Computed values

1. Sn2TaSSe5 (space group Cm, no. 8): rVV10 electronic density of states near the Fermi level (within about 0.2 eV) 0.238 states/eV per atom
2. Sn2AuNi2Sb2(10-11) slab (space group R-3m, no. 166), 3.7 Å slab: SG4 electronic density of states near the Fermi level (within about 0.2 eV) 0.546 states/eV per atom
3. PdPt2Ti2(100) slab (space group P4/mbm, no. 127), 3.6 Å slab: HISS+SOC calculated VBM–CBM gap 0.00 eV
4. Cu5Ni2Co (space group R3m, no. 160): PBEsol electronic density of states near the Fermi level (within about 0.2 eV) 0.709 states/eV per atom, spin polarization near the Fermi level -44.78 %, Hill shear modulus 75.75 GPa, Hill Young's modulus EH 200.8 GPa, elastic stiffness coefficient c11 326.0 GPa, elastic stiffness coefficient c12 141.6 GPa
5. Ru4GeSi3(110) slab (space group P4/mmm, no. 123), 10.4 Å slab: SG4 workfunction 4.80 eV
6. Co (cobalt metal), (0001)-oriented film, approx. thickness 10 Å, Ir instead of the outermost Co: LDA total magnetic moment per atom 1.05 Bohr magnetons per atom
7. Bi2CoLa4(100) slab (space group I4/mmm, no. 139), 5.0 Å slab: r2SCAN surface energy σ 0.70 J/m²
8. SnIr4Sr2Sb3 (space group C222, no. 21): HSE06 electronic density of states near the Fermi level (within about 0.4 eV) 0.391 states/eV per atom
9. WOBr2I2 (space group C2/m, no. 12), bromine-site selenium, on 1 of 10 sublattice sites: HSE06 electronic density of states near the Fermi level (within about 0.4 eV) 0.178 states/eV per atom
10. CoCuLa2Ge4 (space group Pm, no. 6): HSE06 electronic density of states near the Fermi level (within about 0.4 eV) 0.325 states/eV per atom
11. BaZnOS (space group Pca21), neutral Ba vacancy, 32-atom cell, from the pure elements: PBEsol E_f 7.06 eV
12. Al3Ni3Co(010) slab (space group Imm2, no. 44), 8.8 Å slab: PBEsol electronic density of states near the Fermi level (within about 0.2 eV) 0.837 states/eV per atom, spin polarization near the Fermi level -31.03 %, maximum site-projected spin moment 1.557 Bohr magnetons
13. HfZr4Se10 (space group C2/m), sheet, 1 layer: PET-OMat-S+D3(BJ) (machine-learned potential) energy of cleavage 0.44 J/m²
14. Sn5S6 (space group C2/m), (010) surface, 11.2 Å film: optB86b-vdW conduction band minimum below the vacuum level 4.49 eV
15. Ga4PtIr3 (space group P4/mmm, no. 123), gallium-site zinc (14-fold site), on 1 of 16 sublattice sites: r2SCAN cell parameter a 2.912 angstrom, unit-cell edge length c 13.30 angstrom, average of the 14 shortest interatomic distances from the doping site 2.798 angstrom, per-atom volume change ΔV/V0 -0.237 %
16. Sr2CaPt7Al2 (space group C2/m): r2SCAN+SOC electronic density of states near the Fermi level (within about 0.4 eV) 0.393 states/eV per atom
17. GaInNAs(010) slab (space group Cm, no. 8), 9.2 Å slab: HSE06 calculated lowest direct bandgap 0.323 eV
18. Y2Zn4GaAl3 (space group P-4m2), Cd substituting for Ga, 1 in 4: r2SCAN-L electronic density of states near the Fermi level (within about 0.4 eV) 0.272 states/eV per atom
19. Nb10Ta(110) slab (space group C2/m, no. 12), 9.6 Å slab: PET-MAD-S 1.6 (machine-learned potential) surface energy σ 2.57 J/m²
20. Cu4La3P4O2(101) slab (space group I4/mmm, no. 139), 11.8 Å slab: PBEsol workfunction 4.22 eV
21. InNaGe2O6 (space group C2/c, no. 15), neutral oxygen vacancy (2-fold site), supercell of 40 atoms: HSE06 calculated largest energy gap near the Fermi level 4.026 eV, calculated HOMO-LUMO gap 4.026 eV
22. PtLa6Se3S2 (space group P-1, no. 2): r2SCAN+D3(BJ)-ATM electronic density of states near the Fermi level (within about 0.4 eV) 0.588 states/eV per atom
23. Co2B (dicobalt boride) (space group I4/mcm, no. 140), boron-site phosphorus, on 1 of 8 sublattice sites: PBEsol+DMFT largest screened d-shell local moment in the paramagnetic phase 0.484 Bohr magnetons, largest instantaneous d-electron local moment 1.501 Bohr magnetons
24. Ru7Ge2Si5 (space group P4/mmm): r2SCAN electronic density of states near the Fermi level (within about 0.4 eV) 0.160 states/eV per atom
25. NbHf3C2Si2(11-20) slab (space group P3m1, no. 156), 8.0 Å slab: HSE06 (remark: doubtful: it includes the strain energy of another functional's geometry) surface energy σ 2.32 J/m²
26. BiInO3 (bismuth indate) (space group R3c, no. 161): DSH calculated largest energy gap near the Fermi level 4.931 eV, calculated HOMO-LUMO gap 4.931 eV
27. Ru7Ba2O18 (space group P-1, no. 2): r2SCAN+D3(BJ)-ATM (remark: doubtful) electronic density of states near the Fermi level (within about 0.4 eV) 0.344 states/eV per atom, spin polarization near the Fermi level -14.92 %, maximum site-projected spin moment 1.286 Bohr magnetons
28. CuAg8, (100)-oriented film, film thickness ~9 Å, {731}-oriented with respect to the parent cubic axes, Zn in place of the outermost Ag: HSE06 workfunction 4.00 eV
29. PtNi3Pd8Co4 (space group R3m, no. 160): PET-OMat-S (machine-learned potential) compression modulus 175 GPa
30. Li2MgSiSe2S2 (space group C2, no. 5): r2SCAN (remark: doubtful) average electron effective mass 0.33 m₀
31. Pb3La5S (space group P6_3/mcm, no. 193), lead-site bismuth, on 1 of 12 sublattice sites: PBEsol substitutional energy -0.78 eV
32. Ru3Sc4Si(110) slab (space group P4/mmm, no. 123), 11.4 Å slab: HSE06 calculated VBM–CBM gap 0.00 eV